Ag2In (Pnma), (010) surface, 4.2 Å film
functional: GGA-PBEsol
surface energy γ: 0.84 J m-2

Au3Ag2In (P-6m2), (11-20) slab, 7.4 Å thick
functional: r2SCAN meta-GGA
surface energy γ: 0.77 J m-2

Hf2GaN (P6_3/mmc), (10-10) slab, 5.5 Å thick
functional: PET-MAD-S 1.6 (machine-learned potential)
surface energy γ: 2.27 J m-2

CsGeTaS5 (P-1), (100) surface, 13.2 Å film
functional: HSE12
remark: doubtful: it includes the strain energy of another functional's geometry
surface energy γ: 0.20 J m-2

GaAs (P42/mnm), (100) surface, 10.4 Å film
functional: SCAN+rVV10
remark: doubtful: it includes the strain energy of another functional's geometry
surface energy γ: 0.54 J m-2
expt.: GaAs (F-43m): surface energy 0.76 J/m² ((110) face, fracture surface energy)

CaSe2O5 (C2/c), (001) slab, 8.0 Å thick
functional: MACE-MPA-0 (machine-learned potential)
surface energy γ: 0.22 J m-2

RhPdAs (P4/nmm), (100) slab, 5.8 Å thick
functional: r2SCAN meta-GGA
surface energy γ: 1.39 J m-2

YPdGe2 (Cmcm), (001) slab, 6.4 Å thick
functional: mBEEF
remark: doubtful: it includes the strain energy of another functional's geometry
surface energy γ: 1.05 J m-2

HfNbWC3 (P3m1), (11-20) slab, 7.9 Å thick
functional: vdW-DF2
remark: doubtful: it includes the strain energy of another functional's geometry
surface energy γ: 2.51 J m-2

NiCu5 (Amm2), (010) slab, 3.8 Å thick
functional: MACE-MPA-0 (machine-learned potential)
surface energy γ: 1.63 J m-2

La2CrGa6 (Fm-3m), (110) surface, 12.6 Å film
functional: PET-OMat-S (machine-learned potential)
remark: not the ground state
surface energy γ: 1.08 J m-2

Pd2SeS3 (P21), (100) surface, 5.8 Å film
functional: MS-PBEl
remark: doubtful: it includes the strain energy of another functional's geometry
surface energy γ: 0.24 J m-2

La3Zn2 (I4/mmm), (101) surface, 7.3 Å film
functional: HISS
remark: doubtful: it includes the strain energy of another functional's geometry
surface energy γ: 0.95 J m-2

chalcopyrite CdSnSb2, (110) slab, 18.4 Å thick
functional: PET-MAD-S 1.6 (machine-learned potential)
surface energy γ: 0.48 J m-2

TiMo3 (P2_1/m), (010) slab, 4.4 Å thick
functional: PET-MAD-S 1.6 (machine-learned potential)
surface energy γ: 2.76 J m-2

ZrRuFeSn (F-43m), (110) slab, 4.4 Å thick
functional: GGA-PBEsol
surface energy γ: 1.85 J m-2

LaYNiCu (F-43m), (110) slab, 9.8 Å thick
functional: HSE06 hybrid DFT
remark: doubtful: it includes the strain energy of another functional's geometry
surface energy γ: 0.78 J m-2

Ti2WCo3Ge3 (Amm2), (010) surface, 5.2 Å film
functional: HSEsol
remark: doubtful: it includes the strain energy of another functional's geometry
surface energy γ: 2.29 J m-2

ZnNbF6 (P312), (11-20) surface, 10.0 Å film
functional: GGA-PBEsol
surface energy γ: 0.74 J m-2

V6Mo2Mn (C2/m), (010) slab, 4.3 Å thick
functional: MACE-MPA-0 (machine-learned potential)
surface energy γ: 2.37 J m-2

Ba2MgO3 (C2/c), (001) surface, 12.5 Å film
functional: SG4
remark: doubtful: it includes the strain energy of another functional's geometry
surface energy γ: 0.67 J m-2

full-Heusler Ni2MnSn, (110) slab, 8.4 Å thick
functional: GGA-PBEsol
surface energy γ: 1.48 J m-2

Y2Ni3Cu (P6_3/mmc), (10-10) slab, 8.8 Å thick
functional: r2SCAN meta-GGA
surface energy γ: 1.40 J m-2

VCr2Pt8 (Immm), (001) slab, 5.8 Å thick
functional: vdW-DF2
remark: doubtful: it includes the strain energy of another functional's geometry
surface energy γ: 1.30 J m-2